First-principles data

optB88-vdW on rev-vdW-DF2 geometries predicts that an ordered monolayer of the silanetriol C2H8O3Si (O-H* + R-Si(OH)3 → O-Si(OH)2R* + H2O, R = ethyl) on β-Si₃N₄(0001) with surface densities of 6.0 nm⁻² for OH and 6.0 nm⁻² for NH (2 molecules/nm², 1 per cell) (remark: this kind of calculation missed its lab check; such changes were mostly too negative; the silanes aren't cross-linked) has a Φ_coated − Φ_uncoated (step in E_vac at zero band bending) of -0.82 eV.
PBEsol on r2SCAN geometries gives the model's 2 O atoms bonded to two Ti and two Zr in the amorphous ZrO2 in a stack of TiN(001)/a-ZrO₂/TiN(001) stack with 5.2 extra O atoms per nm² (remark: atoms' shifts narrowly missed their lab check; one small model of the interface; the shift's zero is unsure by a few tenths of an eV) a mean O 1s initial-state CLS with respect to the average line position 3–5.5 Å from the metal in a-ZrO₂ of 0.17 eV, a min. initial-state O 1s BE shift vs. the mean BE in a-ZrO₂, 3–5.5 Å from the metal of 0.16 eV and an upper end of the range of initial-state O 1s XPS shifts relative to the mean line 3 to 5.5 Å away from the metal in amorphous ZrO₂ of 0.19 eV.
a collision-limit estimate on r2SCAN-D4//PBE0-D3(BJ) predicts that the gas-phase reaction Sb(tBu)3 → Sb(tBu)2 + tBu (remark: not checked against measurements) has a log10 of the upper limit to the high-pressure-limit rate constant (s⁻¹) at 200 °C of 3.3, a log10 of the upper limit to the high-pressure-limit rate constant (s⁻¹) at 300 °C of 6.3 and a log10 of the upper limit to the high-pressure-limit rate constant (s⁻¹) at 400 °C of 8.5.
scalar-relativistic MP2 gives the isolated neutral Zn–Mo diatomic system (spin-polarized (unrestricted), lowest state found) (remark: unlike r2SCAN's) a number of unpaired electrons (n_α − n_β) at r = 0.3 Å of 0.00, a number of unpaired electrons (n_α − n_β) at r = 1.5 Å of 2 and a number of unpaired electrons (n_α − n_β) at r = 1.6 Å of 2.
HSE06+rVV10 on r2SCAN+rVV10 geometries gives one Pt atom on free-standing monolayer 1T-ZrS2 with one S vacancy in the upper face (remark: not checked against measurements) an E_a for penetration of the sheet from above, from the landing site of 2.50 eV and an out-of-plane diffusion barrier across the sheet from the bottom side, from the landing site of 1.06 eV.
DFT (r2SCAN) predicts that ZnO (P63mc) with Ti on 2.78% of the Zn sites (1.2×10²¹ cm⁻³) (periodic array of neutral dopants, at the undoped r2SCAN lattice, no spin-orbit coupling) (remark: not checked against measurements) has a dopant scattering strength for electrons 1.05 eV from the band edge at scattering vector 0.60 Å⁻¹, as rms matrix element times cell volume of 23 eV Å³.
a collision-limit estimate on PBE0-D3(BJ) predicts that the gas-phase reaction [FeCl3]2 → 2 FeCl3 (remark: not checked against measurements; a ground state's spin is unsure) has a log10 of the upper limit to the high-pressure-limit rate constant (s⁻¹) at 200 °C of 3.6, a log10 of the upper limit to the high-pressure-limit rate constant (s⁻¹) at 300 °C of 6.4 and a log10 of the upper limit to the high-pressure-limit rate constant (s⁻¹) at 400 °C of 8.4.
r2SCAN+rVV10//rev-vdW-DF2 gives SiF₃N(CH₃)₂ on the mixed cobalt/silicon-terminated CoSi (100) surface (remark: the same calculation in rev-vdW-DF2 missed its lab check; the slab's lower magnetic state isn't used) an adsorption energy E_ads (negative = bound) of -1.10 eV and an E_form relative to CH₄, NH₃, SiH₄, HF and H₂ gases of -3.75 eV.
hybrid DFT (HSE06) gives SH at an selenium site in freestanding monolayer 2H-MoSe₂ (remark: the spin is unsure; such sites, shapes and spins missed their lab check) a net spin magnetic moment (q = -1) of 2 μB.
r2SCAN + SOC + Boltzmann transport with a constant mean free path predicts that D024 Pd₃Ti (at the r2SCAN equilibrium geometry) (remark: the same calculation in r2SCAN missed its lab check) has an apparent carrier concentration from the magnitude of the mean Hall coefficient at 295 K of 0.917 ×10²² cm⁻³ and a Hall mobility per nm of mean free path at 295 K of 1.79 cm²/Vs.
PBE0-D3(BJ)//ωB97X-D3(BJ) gives the gas-phase dissociative ionization e⁻ + P(O)H → PH + O⁺ + 2 e⁻ (remark: not checked against measurements) a thermochemical threshold at 0 K of 19.40 eV.
LAK + Boltzmann transport with a constant relaxation time predicts that Mg in Im-3m (r2SCAN structure) (remark: the same calculation in r2SCAN missed its lab check on Hall coefficients for a constant mean free path; the lattice has imaginary phonons at 295 K in one or more functionals) has an ordinary Hall effect (OHE) coefficient at 295 K (weak field, negative for electrons) of -0.318 ×10⁻¹⁰ m³/C.
rev-vdW-DF2//r2SCAN+rVV10 gives the reaction O-H* + O-MoCl4* → (O)2MoCl3* + HCl (later ligand exchange; following O-H* + MoCl5 → O-MoCl4* + HCl; the grafted Mo is bonded to one O of the surface) on hydroxylated α-Al2O3(0001), with 15.3 bridging OH per nm² (1.37 nm² cell) (remark: r2SCAN+rVV10 missed its lab check on barriers) a ΔE‡ of 0.85 eV.
DFT (r2SCAN) gives the F(O)-V(O) complex in beta-Ga₂O₃ (charge state +1, at the O site coordinated by 3 Ga at 1.84–1.94 Å) (remark: such values missed their lab check, which had only other elements) an initial-state Ga 2p BE shift vs. pristine bulk (one atom, 1.0 Å from defect center) of 0.89 eV, an initial-state Ga 2p BE shift vs. pristine bulk (one atom, 2.2 Å from defect center) of 0.52 eV, an initial-state Ga 2p BE shift vs. pristine bulk (one atom, 2.5 Å from defect center) of 0.61 eV, an initial-state Ga 2p BE shift vs. pristine bulk (one atom, 3.2 Å from defect center) of 0.78 eV and an initial-state Ga 2p BE shift vs. pristine bulk (one atom, 3.3 Å from defect center) of 0.62 eV.
DFT (r2SCAN) predicts that an O atom (bonded to 1 Ga and 3 Zn; 3.32 Å from the defect) at an O vacancy (charge +2; the missing O was bonded to 2 Ga and 2 Zn; nearest metals Ga at 2.1 Å, Zn at 2.4 Å, Zn at 2.8 Å, Ga at 3.0 Å and Zn at 3.4 Å) in amorphous oxide of Ga and Zn in the atomic ratio 1:2 (remark: not checked against measurements; a learned potential made the glass; includes a lasting rearrangement of the glass; without the cell's charged background, about 0.2 eV higher per unit of positive charge; with the core hole its sign may differ) has an initial-state contribution to the O 1s binding energy shift from the average over O atoms in the defect-free film of 0.22 eV and an O 1s binding energy shift in the initial-state approximation, relative to the same atom without the defect of -0.23 eV.
ωB97M-V/SMD//B3LYP-D4 predicts that the aqueous cleavage of the Si-O bond of SiH(SiH3)2-OH (a cluster model of silicon) by HF2⁻ (3 further explicit waters, etchant at 1 mol/L, associative path) (remark: this method missed its lab check) has a G(reactant complex) − G(separated reactants) at 25 °C of 22.1 kJ/mol, a ΔG‡(TS1) relative to separated reactants (Si–F formation + 2 H transfers, 25 °C) of 51.3 kJ/mol, a ΔG of the adduct intermediate with respect to the separate reactants at 25 °C of 33.8 kJ/mol, a relative Gibbs energy of TS2 at 25 °C (Si-O cleavage and 2 H transfers, separated reactants set to zero) of 47.3 kJ/mol and a relative free energy of the product complex (PC) at 25 °C, with the sum of the isolated reactants set to zero of -3.5 kJ/mol.
rev-vdW-DF2 predicts that SiCl2 adsorbed on bare Ir(111) (coverage 0.98 per nm², reacted: split into SiCl (on Ir) and Cl (on Ir), 1 Si-Cl bond opened) (remark: the same calculation in r2SCAN+rVV10 missed its lab check; other products may be lower) has a reactive adsorption energy E_ads vs. gas-phase adsorbate (more negative = stronger binding) of -3.56 eV.
DFT (PBEsol) gives charge-compensated La/Ti co-doped polar orthorhombic HfO₂ (Pca2_1) with La on 12.5% and Ti on 6.25% of cation sites and vacancies on 3.12% of O sites (stress-free, Hf₂₆La₄Ti₂O₆₂ SQS supercell, one configuration) (remark: the polar phase is strongly distorted) a ⟨ε^S⟩, static relative permittivity of 27.4, a static dielectric constant along the long a axis at fixed strain of 22.9, a static dielectric tensor component ε_22 at constant strain of 28.5 and a static dielectric constant parallel to the polarization axis c at constant strain of 30.9.
r2SCAN+rVV10 predicts that a wurtzite GaN(0001) film sandwiched between C-terminated TaC(111) electrodes under short-circuit conditions (8 cation planes thick, rock-salt TaC strained to fit the film, single domain, planes counted from the interface that the polarization points away from) (remark: not checked against measurements; an interface reacted) has a layer-resolved density of states at E_F for cation layer 1 of 0.37 per eV per cation, a layer-resolved density of states at E_F for cation layer 2 of 0.013 per eV per cation, a layer-resolved density of states at E_F for cation layer 3 of 0.00065 per eV per cation, a layer-resolved density of states at E_F for cation layer 4 of 6.7e-05 per eV per cation, a layer-resolved density of states at E_F for cation layer 5 of 2.9e-05 per eV per cation and a layer-resolved density of states at E_F for cation layer 6 of 0.00011 per eV per cation.
rev-vdW-DF2 gives BN* → B* + N* on the Si-terminated IrSi(011) surface (b < a < c setting) (remark: not checked against measurements) a reaction energy E_rxn, non-interacting separate adsorbates of 2.20 eV.
r2SCAN+rVV10//rev-vdW-DF2 predicts that the dissociation step H₂(a) → 2 H(a) over Ru(10-15) with an adlayer of 5.9 C₂H₅ per nm² (in-plane cell area 1.35 nm²) (remark: not checked against measurements; the layer rearranges into a lower form than its reference; it may split as it lands; the search may have missed a lower arrangement of the layer) has a reaction energy E_rxn, non-interacting separate adsorbates of -1.01 eV.
HSE06-D3(BJ)//r2SCAN+rVV10 predicts that bis(acetylacetonato)dicarbonylruthenium adsorbed on a full inhibitor layer of acetic acid (bound by AcOH + OH* → C2H3O2* + H2O; 3.4 per nm²), less one molecule per cell, on amorphous SiO₂ surface with an OH density of 4.1 nm⁻² (A = 1.45 nm² per cell) (remark: not checked against measurements; one patch of a glass that a learned potential made; the slab has a lower form) has a molecular E_ads, negative for exothermic adsorption of -1.07 eV.
LAK on r2SCAN geometries predicts that a Ga atom (bonded to 4 O; 2.61 Å from the defect) at interstitial H (charge -1; as H on metal; nearest metals In at 1.8 Å, Ga at 2.1 Å, Ga at 2.6 Å, Ga at 2.8 Å and Ga at 2.8 Å) in amorphous InGaZnO4 (cooled at 3 K/ps) (remark: such values missed their lab check; a learned potential made the glass; usually not the lowest form at this charge; includes a lasting rearrangement of the glass) has a gallium-71 quadrupolar coupling C_Q of 14.9 MHz.
LAK on r2SCAN geometries gives an O atom (of a hydroxyl; neighbours In at 2.24 Å (which has 6 O), In at 2.28 Å (5 O), In at 2.29 Å (6 O); H at 0.976 Å; 0.98 Å from the defect) at interstitial H (charge -1; as a hydroxyl; nearest metals In at 2.6 Å, In at 2.7 Å, Ga at 2.8 Å, In at 2.8 Å and In at 3.0 Å) in amorphous oxide of In and Ga in the atomic ratio 1:1 (remark: such values missed their lab check; a learned potential made the glass; the structure isn't a minimum in HSE06; metals trap two of the electrons, and in HSE06 such forms are almost never as stable as charge +1; includes a lasting rearrangement of the glass) a ¹⁷O quadrupole coupling C_Q (eQV_zz/h) of -5.97 MHz and an EFG asymmetry parameter η of 0.15.